Computed values

Calculations on an O atom (bonded to S) of intact adsorbed SO2 on bare RuAl(110) (coverage 1.00 per nm²) with r2SCAN+rVV10 yield a bond length O-S of 1.45 Å and a height above the adsorbate-free surface's top heavy atom of 3.0 Å.
Calculations on an O atom (in CH3O3S; bonded to S, and to Al of the surface; accepting an H bond from O) of the adsorbed product of the step OH* + MeSO3H → O3SMe* + H2O on hydroxyl-covered (0001) face of alpha-Al$_{2}$O$_{3}$ bearing 15.3 bridged OH groups per square nanometre (coverage 0.73 per nm²) with r2SCAN+rVV10 (remark: the product may have lower forms) yield a bond length O-S of 1.52 Å, a bond length O-Al (to the surface) of 1.94 Å, a hydrogen-bond length from H to its acceptor (accepted from O) of 2.26 Å and a height above the adsorbate-free surface's top heavy atom of 0.3 Å.
Calculations on a pair made of O-site S and a native O interstitial in α-quartz SiO$_{2}$ (No. 154) (charge +1, C1 symmetry) with PBEsol at r2SCAN's lattice yield a bond length O-S (at the defect) of 1.597 Å.
With r2SCAN+rVV10, we obtain for an O atom (bonded to S, and to Ti of the surface) of intact adsorbed MeSO3H on clean TiN(100) surface (coverage 0.86 per nm²) (remark: at best metastable, as a reacted form is lower) a bond length O-S of 1.44 Å, a bond length O-Ti (to the surface) of 2.34 Å and a height above the adsorbate-free surface's top heavy atom of 2.2 Å.
With r2SCAN+rVV10, we obtain for an O atom (in CH3O3S; bonded to S, and to 3 Mg of the surface) of the adsorbed product of the step OH* + MeSO3H → O3SMe* + H2O on hydroxylated MgO(111) (13.1 bridging OH/nm²) (coverage 1.09 per nm²) (remark: the product may have lower forms) a bond length O-S of 1.51 Å, a shortest bond length O-Mg (to the surface) of 2.22 Å, a longest bond length O-Mg (to the surface) of 2.26 Å and a height above the adsorbate-free surface's top heavy atom of 0.3 Å.
With r2SCAN+rVV10, we obtain for an O atom (in CH3O3S; bonded to S) of reacted MeSO3H (split into CH3O3S (on Hf) and H (on O)) on amorphous HfO2 with 6.7 OH per nm² (coverage 0.84 per nm²) (remark: one small patch, and a learned potential made the glass; other products may be lower) a bond length O-S of 1.45 Å and a height above the adsorbate-free surface's top heavy atom of -0.6 Å.
With r2SCAN+rVV10, we obtain for an O atom (in CH3O3S; bonded to S; accepting an H bond from O) of the adsorbed product of the step OH* + MeSO3H → O3SMe* + H2O on hydroxylated hexagonal La$_{2}$O$_{3}$(0001) surface at a coverage of 10.0 OH nm⁻² (coverage 0.83 per nm²) (remark: one of several forms of this termination; the surface is metastable, as it has a lower form; the product may have lower forms) a bond length O-S of 1.45 Å, a hydrogen-bond length from H to its acceptor (accepted from O) of 2.12 Å and a height above the adsorbate-free surface's top heavy atom of 1.8 Å.